Simulation summary

## dried a-SiO2 with strained, exposed Si sites and 1.4 free OH/nm², butanethiol adsorbed, 1.45 nm² cell
r²SCAN+rVV10 results
remark: not checked against measurements; one patch of a glass that a learned potential made; the slab has a lower form
molecular adsorption energy (negative if bound): -1.21 eV